Computed values

| formula | space group | method | largest spin moment on one atom [μB] |
|---|---|---|---|
| BaRuO4 | P21/c | DFT (r2SCAN) | 0.918 |